GeBiTe3 [No. 148] by PBEsol+D3(BJ) → lowest optical phonon at the zone centre (negative if imaginary) 36.22 cm⁻¹
Rb2Ag2SeTe [P-6m2] by PET-MAD-S 1.6 (machine-learned potential) → lowest optical phonon at the zone centre (negative if imaginary) 39.55 cm⁻¹
Ga3PSb2 [No. 156], strained +1.5% in shear between [0001] and [11-20] by PBEsol → lowest optical phonon at the zone centre (negative if imaginary) 39.99 cm⁻¹
Rb2PdSSe [Imm2] by PBEsol → lowest optical phonon at the zone centre (negative if imaginary) 55.50 cm⁻¹, mean electronic relative permittivity 6.091, long-wavelength refractive index (mean over directions) 2.468
Cd7SeTe6 [No. 160] by PET-OMAD-S (machine-learned potential) → lowest optical phonon at the zone centre (negative if imaginary) 16.37 cm⁻¹, mean lattice thermal conductivity at 300 K 4.018 W/(m K), lattice thermal conductivity across the c axis at 300 K 3.929 W/(m K), lattice thermal conductivity along the c axis at 300 K 4.194 W/(m K), mean lattice thermal conductivity at 300 K with a single isotope of each element 4.077 W/(m K)
RbCdYBr5Cl [No. 1], under uniaxial strain of +2% in the [001] direction by r²SCAN → lowest optical phonon at the zone centre (negative if imaginary) 34.27 cm⁻¹, mean electronic relative permittivity 2.842, long-wavelength refractive index (mean over directions) 1.686
Nb3CrC4 [No. 221], +2% (001) biaxial strain, out-of-plane dimension fixed by PET-OMat-S (machine-learned potential) → lowest optical phonon at the zone centre (negative if imaginary) 66.92 cm⁻¹
Pb3SnS4 [No. 166], under 6 GPa by r²SCAN → lowest optical phonon at the zone centre (negative if imaginary) 46.38 cm⁻¹
WSi2C3 [No. 44], under uniaxial strain of +1.5% in the [001] direction by vdW-DF2 → lowest optical phonon at the zone centre (negative if imaginary) 176.4 cm⁻¹
InBNP [No. 160], under 10 GPa by PBEsol → lowest optical phonon at the zone centre (negative if imaginary) 133.6 cm⁻¹, mean lattice thermal conductivity at 300 K 90.26 W/(m K), lattice thermal conductivity across the c axis at 300 K 106.1 W/(m K), lattice thermal conductivity along the c axis at 300 K 58.59 W/(m K), mean lattice thermal conductivity at 300 K with a single isotope of each element 92.30 W/(m K)
Ti3NbC2N2 [No. 65] by MACE-MPA-0 (machine-learned potential) → lowest optical phonon at the zone centre (negative if imaginary) 137.3 cm⁻¹
HgZnS2 [Pna21] by PET-MAD-S 1.6 (machine-learned potential) → lowest optical phonon at the zone centre (negative if imaginary) 27.03 cm⁻¹
Ta3Cr2 [No. 139] by r²SCAN → lowest optical phonon at the zone centre (negative if imaginary) 49.05 cm⁻¹
Hg3Zn4Se7 [No. 146] by r²SCAN → lowest optical phonon at the zone centre (negative if imaginary) 29.06 cm⁻¹
K2GeH6 [No. 225] by MACE-MPA-0 (machine-learned potential) → lowest optical phonon at the zone centre (negative if imaginary) 85.54 cm⁻¹
CdZn3Hg2S5Se [No. 8], under biaxial strain of +3.6% in the (001) plane by HSE06 → lowest optical phonon at the zone centre (negative if imaginary) 21.66 cm⁻¹